Computed values

rutile (titanium dioxide), Al substituting for Ti, charge +1, spin 1, about Cs symmetry, nucleus: O with 1 Al at 1.95 Å and 2 Ti at 2.15 Å, with the most spin, mean of 2 alike; r2SCAN on HSE06 geometries; quadrupole coupling eQVzz/h of ¹⁷O -12.6 MHz; net spin on the atom (in its Voronoi cell) 0.796 electrons
monoclinic zirconia, C substituting for O, charge +3, spin 1/2, on the O site with 3 Zr at a mean 2.09 Å, about C1 symmetry, nucleus: O with 1 C at 1.38 Å and 2 Zr at 2.21 to 2.23 Å, 1.38 Å from the atom with the most spin; r2SCAN on HSE06 geometries; quadrupole coupling eQVzz/h of ¹⁷O -7.21 MHz; net spin on the atom (in its Voronoi cell) 0.104 electrons